compound; space group; system; theory; remark; result
WC-type ruthenium monocarbide; -; -; PBEsol; -; DOS within ~0.4 eV of EF 0.589 states/eV per atom
Ca2PdIrIn; No. 47; 1:1 superlattice; r²SCAN; -; DOS within ~0.4 eV of EF 0.422 states/eV per atom
Ni3Cu; No. 44; -; PBEsol; -; "DOS within ~0.4 eV of EF 1.411 states/eV per atom; spin polarisation of the electronic states near the Fermi level -51.60 %; maximum site-projected spin moment 0.506 Bohr magnetons"
BaNiS3; No. 194; -; LDA; doubtful: the average over energy may be far from the value at the Fermi level itself, and can even change the other way; DOS within ~0.4 eV of EF 0.516 states/eV per atom
LaZnAl2Ge; I4mm; -; PBEsol; -; DOS within ~0.4 eV of EF 0.445 states/eV per atom
FeCo2Ni2; No. 83; 1:1 superlattice; r²SCAN; -; "DOS within ~0.4 eV of EF 0.804 states/eV per atom; spin polarisation of the electronic states near the Fermi level -63.65 %; maximum site-projected spin moment 2.962 Bohr magnetons"
ordered Ta1.5Nb1.5Zn; No. 148; 2:2 superlattice; r²SCAN; -; DOS within ~0.4 eV of EF 1.121 states/eV per atom
Rh3Fe; No. 194; -; LDA (VWN); -; "DOS within ~0.4 eV of EF 1.331 states/eV per atom; spin polarisation of the electronic states near the Fermi level 33.49 %; maximum site-projected spin moment 2.591 Bohr magnetons"
HfTiO; No. 10; 1:1 superlattice; BEEF-vdW; -; DOS within ~0.4 eV of EF 0.372 states/eV per atom
TaWS4; R3m; 2 + 2 superlattice; rVV10; -; DOS within ~0.4 eV of EF 0.344 states/eV per atom
Ca6Mg2CN; No. 123; 2:2 superlattice; optB88-vdW; -; DOS within ~0.4 eV of EF 0.859 states/eV per atom
WCo; Pmma; -; LAK; -; DOS within ~0.4 eV of EF 0.813 states/eV per atom
TaNi3Al2; P4/mmm; -; r2SCAN-L; -; DOS within ~0.4 eV of EF 0.666 states/eV per atom
TiAlB4; No. 191; 1:1 superlattice; AM05; -; DOS within ~0.4 eV of EF 0.236 states/eV per atom
ordered InSb0.5As0.5; No. 123; 1:1 superlattice; HSE06; -; DOS within ~0.4 eV of EF 0.468 states/eV per atom
Hf2B; R-3m; -; WC; -; DOS within ~0.4 eV of EF 0.581 states/eV per atom